DFT results

An ordered monolayer of the thiol C6H6S (R-SH → RS* + H*, R = phenyl, H* on a surface anion) on bare GaN(10-10) (3.04 molecules per nm², 1 per cell) was studied in r²SCAN+rVV10 on rev-vdW-DF2 geometries (remark: not checked against measurements), where its reaction energy per molecule (from the uncoated surface and the gas, negative if favourable) equals -3.26 eV. Ni on W's site beside an adatom of H in free-standing monolayer 2H-WS2 was studied in r²SCAN+rVV10, where its most stable charge with Fermi level in mid gap equals 0.00 e. An O atom (bonded to 2 In and 1 Ga; 3.09 Å from the defect) at an O vacancy holding two H (charge +2; as one H on metal and a hydroxyl; the missing O was bonded to 3 Ga; nearest metals Ga at 1.9 Å, Ga at 1.9 Å, Ga at 3.1 Å, Ga at 3.8 Å and Ga at 3.9 Å) in amorphous indium-gallium oxide (1:5 In:Ga) was studied in r²SCAN (remark: such values missed their lab check; a learned potential made the glass), where its quadrupole coupling C_Q of ¹⁷O equals 5.14 MHz and its field-gradient asymmetry η equals 0.35. Within rev-vdW-DF2, SiHCl3* → SiCl3* + H* on I-precovered, Si-terminated tetragonal MoSi2(112) (5.6 I/nm²) (in-plane cell area 1.24 nm²) (remark: this method missed its lab check on clean surfaces' barriers; the barrier may be too high, as the path starts above the reactants' lowest state; the surface itself rearranges; the layer rearranges into a higher form than its reference, and a lower one may exist; the search may have missed a lower arrangement of the layer) is found to have an energy of the transition state relative to the gas-phase reactant of 1.81 eV and an energy of the transition state less that on the clean surface, both relative to the gas of 1.71 eV. Within HSE, the (Ca_Zr–Nb_Zr) defect complex in monoclinic zirconium oxide (energetically preferred configuration in each charge state) (remark: the pair may not be bound; not checked against measurements) is found to have a transition level above valence band (-2/-3) of 4.90 eV, a pressure coefficient of the transition level's height above the valence band (-2/-3) of 26 meV/GPa and a pressure coefficient of the transition level's depth below the conduction band (-2/-3) of -29 meV/GPa. Within r²SCAN molecular dynamics, one impact of a neutral 50 eV Ar atom on pristine Si0.5Ge0.5(100) in the p(2×2) asymmetric-dimer configuration (perpendicular impact, aimed 0.68 Å laterally from a Ge atom lying 4.4 Å beneath the top and 1.25 Å from a Si atom 5.8 Å beneath the top, 0 K slab) (remark: not checked against measurements; the slab is thin for this impact; one trajectory, not a mean) is found to have a kinetic energy of the Ge ejected from the back of 10.50 eV and an exit angle of the Ge ejected from the back (from the normal) of 14 degrees. Within optB88-vdW//rev-vdW-DF2, CHOH coadsorbed with acac on Mo(110) (acac preadsorbed at 2.3 nm⁻²) (1.75 nm² cell, acac: acetylacetonate) (remark: the same calculation in rev-vdW-DF2 missed its lab check on clean surfaces; the layer has a lower arrangement that the search missed) is found to have a formation energy (against CH4(g), H2O(g) and H2(g)) of 1.05 eV. interstitial Sb in amorphous Ti37Al27C36 (relaxed from the largest voids, site-averaged) was studied in RPBE on r²SCAN geometries (remark: not checked against measurements; a learned potential made the glass; an estimate, as the glass settled further at some sites), where its solution energy (against bulk Sb) equals 1.14 eV. Ordered Ca-for-W substitution (1 per 16 W sites) in wolfram in Im-3m (charge-neutral W15Ca cell with Pm-3m symmetry, uniaxial tensile loading along [100], all other stress components relaxed to zero) was studied in RPBE, where its true tensile stress (at 1% tensile strain) equals 3.21 GPa, its true tensile stress (at 2.5% tensile strain) equals 7.61 GPa, its true tensile stress (at 5% tensile strain) equals 14.0 GPa, its true tensile stress (at 7.5% tensile strain) equals 18.9 GPa, its true tensile stress (at 10% tensile strain) equals 21.9 GPa and its true tensile stress (at 12.5% tensile strain) equals 23.4 GPa. Within PBEsol on r²SCAN+rVV10 geometries, a rutile (101) TiO2/ZrO2 SL (alternating 2 and 2 cation planes, zero stress, space group P21/c, ideal rutile axes) (remark: this method missed its lab check) is found to have an optical permittivity along a of 5.81, an optical permittivity along b of 6.04 and an optical permittivity along c of 6.72. interstitial Hf in amorphous Si3N4 (Fermi level in the centre of the gap) was studied in r²SCAN+rVV10 on r²SCAN geometries (remark: not checked against measurements; a learned potential made the glass; no lower charge was tried; the guest binds to a flaw of the glass in some cells), where its most stable charge state equals 0.00 e. A Rh_Si center in β-trisilicon tetranitride (charge -1, spin 1, about C1 symmetry, nucleus: N with 2 Si at 1.66 Å and 1 Rh at 1.99 Å, 1.99 Å from the atom with the most spin) was studied in HSE, where its principal ¹⁴N hyperfine value (smallest in size) equals 3.01 MHz, its principal ¹⁴N hyperfine value (middle in size) equals 4.88 MHz, its principal ¹⁴N hyperfine value (largest in size) equals 12.6 MHz and its core-polarization part of the isotropic ¹⁴N hyperfine coupling equals -2.88 MHz. Within r²SCAN on r²SCAN+rVV10 geometries, a Sn atom (bonded to 2 Cl, and to O of the surface) of intact adsorbed SnCl2 on hydroxylated α-Al2O3(0001), with 15.3 bridging OH per nm² (coverage 0.73 per nm²) is found to have a Bader charge of Sn (ground state) of 1.34 e, a Bader charge of Sn (with the core hole, counting its charge) of 1.75 e and an adsorbate's gain of Bader electrons with the core hole (which overstates the charge transfer) of 0.28. The removal of one surface atom as H2O(g) on initially bare m-WO3(001) after adsorption of 3.7 HCl/nm² (surface area of 1.08 nm² per cell) was studied in RPBE//r²SCAN+rVV10 (remark: not checked against measurements; an upper bound), where its removal energy (at the easiest site found, with any ligands taken from the surface) equals 1.21 eV. Within DD-r²SCAN, Re on Al's site in wurtzite AlN in P63mc (net spin 4 μB at charge 0 and 5 μB at charge -1, in a metastable form at charge 0) (remark: such values missed their lab check) is found to have an emission width at 0 K (electron capture at charge 0) of 0.47 eV and an emission width at 0 K (hole capture at charge -1) of 0.46 eV. Within r²SCAN, a Ga atom (bonded to 4 O; 2.21 Å from the defect) at interstitial H (charge +1; as a hydroxyl; nearest metals Ga at 2.2 Å, Ga at 2.4 Å, Ga at 2.7 Å, Ga at 2.7 Å and Ga at 2.8 Å) in amorphous In-Ga oxide (In:Ga = 1:2) (remark: such values missed their lab check; a learned potential made the glass; includes a lasting rearrangement of the glass) is found to have a quadrupole coupling C_Q of ⁷¹Ga of -15.5 MHz and a field-gradient asymmetry η of 0.29.